DFT results

crystal & system & theory & minimum indium-to-chlorine bond distance [Å] & longest In–Cl bond [Å] \\
\hline
aqueous [InCl6]³⁻ & octahedral, singlet & B3LYP-D4/C-PCM with no outer waters & 2.591 & 2.598 \\